First-principles data

| formula | method | length of the reacting Ta–C bond in the first reactant [Å] | Mayer's bond order for the reacting tantalum-carbon bond in the first-listed reactant | net charge on the Ta atom in reactant 1 by Hirshfeld partitioning [e] | r(H-O) for the reacting bond of reactant 2 [Å] | BO_Mayer(H–O) of the reacting bond in reactant 2 |
|---|---|---|---|---|---|---|
| protonolysis reaction Ta(CH₃)₃Cl₂(g) + HCOOH(g) → Ta(HCOO)(CH₃)₂Cl₂(g) + CH₄(g) | ωB97X-D3(BJ) | 2.14 | 1.10 | 0.68 | 0.97 | 0.95 |